First-principles data

According to PET-OMAD-S (machine-learned potential), GeSeS (Ima2) (remark: doubtful: it includes the strain energy of another functional's geometry) has an energy of mixing from GeSe2 and GeS2 in the Ibam structure of 3.513 meV/atom.